First-principles data

Q: What does r²SCAN+SOC give for Mg(Zn) (site 3 of 3) in Sr-Ca-Zn compound SrCa2Zn9 (space group C2/m) (1/27 substitution)?
A: The electronic DOS in a window of about ±0.4 eV centered on the Fermi energy is 0.399 states/eV per atom.

Q: What does HSEsol give for a sheet of WMoS4?
A: The conduction band minimum below the vacuum level is 4.00 eV.

Task: estimate the HSE06 result for Pt(Ni) in lithium nickel oxide (Li2NiO3) (space group C2/m) (1/8 substitution).
Answer: a 4.867 Å, lattice parameter b 8.422 Å, unit-cell edge length c 4.964 Å, average of the 6 shortest interatomic distances from the doping site 1.989 Å and per-atom volume change ΔV/V0 2.321 %

Q: What does PBEsol give for Li2InGaS4 (space group I-4)?
A: The a is 5.609 Å, the unit-cell edge length c is 10.70 Å, the ρ_calc is 3.224 g/cc, the average nearest-neighbor distance ⟨dNN⟩ is 2.337 Å and the average distance from Li to its 4 nearest neighbors is 2.415 Å.

Task: estimate the HSE06 result for a 2D form of ordered GeS0.25Se0.75 (space group P21/m) (3 layers thick).
Answer: VBM depth below vacuum 5.10 eV

Task: estimate the r²SCAN+SOC result for the (100) surface of Ba-Rh-Zn compound BaRh2Zn2 (space group I4/mmm) (thickness t = 6.7 Å).
Answer: workfunction 3.56 eV

Task: estimate the HISS result for the (110) surface of FeSi (space group Pm-3m) (5.8 Å film).
Answer: theoretical bandgap energy 0.00 eV
Experiment gives bulk FeSi (B20, P213) a band gap of 0.06 eV (approximate value).

Q: What does optB88-vdW give for CaIn2O4 (space group Cmcm)?
A: The theoretical widest gap in the density of states around EF is 1.793 eV and the theoretical highest occupied to lowest unoccupied eigenvalue gap is 1.793 eV.
When CaIn2O4 (Pnma) is measured, the band gap is 3.2 eV (powder, approximate, RuO2-loaded photocatalyst).

Task: estimate the SOGGA result for Fe(Cr) in Ti-Cr-Ag compound Ti2CrAg (space group P4/mmm) (with 12.5% iron).
Answer: electronic DOS in a window of about ±0.4 eV centered on the Fermi energy 0.945 states/eV per atom

Q: What does LDA give for Pb(Y) in calcium yttrium oxide (CaY2O4) (space group Fd-3m) (1/16 substitution)?
A: The theoretical widest gap in the density of states around EF is 2.441 eV and the theoretical highest occupied to lowest unoccupied eigenvalue gap is 0.097 eV.

Q: What does r²SCAN+SOC give for the (100) surface of hafnium vanadium germanide (HfVGe) (space group P4/nmm) (thickness t = 11.0 Å)?
A: The workfunction is 4.18 eV.

Task: estimate the SCAN+rVV10 result for strontium ruthenium cobalt arsenide (SrRuCoAs2) (space group I-4m2).
Answer: electronic DOS in a window of about ±0.4 eV centered on the Fermi energy 0.397 states/eV per atom

Task: estimate the HSE06 result for v(O)^0 in PbPoMnO6 (space group P312) (27-atom supercell, referenced to the pure elements) (remark: doubtful: it includes the strain energy of another functional's geometry).
Answer: formation enthalpy 1.58 eV

Task: estimate the HSE06 result for the (101) surface of copper zinc bromide (Cu2ZnBr4) (space group I-42m) (thickness t = 10.0 Å).
Answer: theoretical direct band gap 3.284 eV

Task: estimate the PBEsol result for titanium aluminum phosphide (Ti3AlP) (space group Cmcm).
Answer: cell volume per atom 16.3 Å3/atom

Task: estimate the rVV10 result for Cd(Mg) in MgTe (magnesium telluride) (space group R-3m) (1/14 substitution).
Answer: substitutional energy 0.97 eV

Task: estimate the PBEsol result for the (11-20) surface of Ba-Ir compound BaIr (space group P63/mmc) (thickness t = 5.3 Å) (remark: doubtful).
Answer: electronic DOS in a window of about ±0.2 eV centered on the Fermi energy 0.478 states/eV per atom

Q: What does r²SCAN+SOC give for the (100) surface of Cr-Fe-Ir compound CrFe3Ir4 (space group I4/mmm) (thickness t = 3.7 Å) (remark: doubtful)?
A: The workfunction is 4.97 eV.

Q: What does PBEsol give for Co(Rh) in B2 rhodium aluminide (space group Pm-3m) (1/16 substitution)?
A: The electronic DOS in a window of about ±0.4 eV centered on the Fermi energy is 0.341 states/eV per atom.

Task: estimate the PET-OMat-S (machine-learned potential) result for Ga2Al2N3P (space group R3m) (remark: without LO-TO splitting).
Answer: highest Γ-point phonon frequency 705 1/cm

Q: What does SCAN+rVV10 give for a neutral Pd vacancy (site 1 of 3) in Ca2Pd4ZnSb3 (space group P-4m2) (30-atom cell)?
A: The electronic DOS in a window of about ±0.4 eV centered on the Fermi energy is 0.427 states/eV per atom.

Q: What does MACE-MPA-0 (machine-learned potential) give for Cs substituting for Ba in BaMn2Ge2 (space group I4/mmm) (1 in 5)?
A: The substitutional energy is 2.23 eV.

Q: What does HSE06 give for CaMg2Hg3O6 (space group C2/m)?
A: The theoretical bandgap energy is 3.48 eV.

Task: estimate the r²SCAN+SOC result for the Sr-Au-In compound SrAu2In (space group P63/mmc).
Answer: theoretical bandgap energy 0.00 eV